Compound & System & Functional & Result \\
\hline
bare monoclinic HfO2(-111) & reaction InMe2* → InMe* + Me* (further dissociation; following InMe3 → InMe2* + Me*; the grafted In is bonded to two O of the surface), 1.31 nm² cell & r2SCAN+rVV10 & product bond length r(C–Hf) for the newly formed bond 2.39 Å \\
(100) HfF₄ & ligand transfer F* + Ga(CH3)3 → CH3* + GaF(CH3)2, which hands CH3 to a top Hf atom (originally bonded to 6 F), 1.52 nm² cell & r2SCAN+rVV10 & length of the C–Hf bond formed in the reaction, in the product geometry 2.16 Å \\